Computed values

At the HSE06 (relaxed in HSE06) level, F at an interstitial site in amorphous In-Zn oxide (In:Zn = 1:1 at. ratio) (mean value over the sites) (remark: a learned potential made the glass; not checked against measurements; a lower hop is often missed; one hop doesn't show how mobile it is) shows a lowest single-hop barrier (charge -1, F moves to another place) of 0.97 eV.
At the HSE06 (relaxed in HSE06) level, F interstitial in amorphous In-Ga-Zn-O (In:Ga:Zn = 3:1:1) (mean value over the sites) (remark: a learned potential made the glass; not checked against measurements; a lower hop is often missed; one hop doesn't show how mobile it is) shows a lowest single-hop barrier (charge -1, F moves to another place) of 0.89 eV.
According to r2SCAN meta-GGA, F on O's site in amorphous In-Zn oxide (In:Zn = 5:1) (mean over sites) (remark: a learned potential made the glass; not checked against measurements; a lower hop is often missed; one hop doesn't show how mobile it is; the sites that gave a value needn't be typical) has a lowest single-hop barrier (charge +1, F moves to another place) of 1.54 eV.
According to r2SCAN meta-GGA, V_O defect in amorphous In-Ga-Sn oxide, In/Ga/Sn = 4/1/1 (mean value over the sites) (remark: a learned potential made the glass; not checked against measurements) has a lowest single-hop barrier (charge +2, the vacancy moves) of 0.66 eV.
According to r2SCAN meta-GGA, a substitutional chlorine impurity (Cl_O) in an amorphous oxide of Ga and Zn in the atomic ratio 1:2 (mean value over the sites) (remark: a learned potential made the glass; not checked against measurements; a lower hop is often missed; one hop doesn't show how mobile it is) has a lowest single-hop barrier (charge +1, Cl moves to another place) of 1.77 eV.
According to DD-PBE0, H interstitial in amorphous In-Ga-Sn-O (In:Ga:Sn = 1:1:1) (mean value over the sites) (remark: a learned potential made the glass; not checked against measurements) has a lowest single-hop barrier (charge +1, the proton moves to another O) of 0.82 eV.
At the DD-PBE0 level, O_i in amorphous InGaZnO$_{4}$ with a low mass density of 5.24 g/cm³ (mean value over the sites) (remark: a learned potential made the glass; not checked against measurements; it may sooner change its charge at some sites; a lower hop is often missed; the sites that gave a value needn't be typical) shows a lowest single-hop barrier (charge -2, the spare oxide ion moves on) of 0.93 eV.
At the HSE06 (relaxed in HSE06) level, molecular N$_{2}$ trapped interstitially in an amorphous In/Ga/Zn oxide, In:Ga:Zn = 2:2:1 (void-adjacent site average) (remark: a learned potential made the glass; not checked against measurements; a lower hop is often missed; one hop doesn't show how mobile it is; the sites that gave a value needn't be typical) shows a lowest single-hop barrier (charge 0, N2 moves to another place) of 1.24 eV.